DFT results

Task: estimate the r2SCAN+U+rVV10 result for triclinic Cu$_3$Ge$_4$O$_{12}$H$_2$ [No. 2] (remark: the magnetic order is undecided).
Answer: largest atomic moment 0.75 μB, magnetisation 0.05 T and lead of parallel spins over the best other order -5 meV per magnetic atom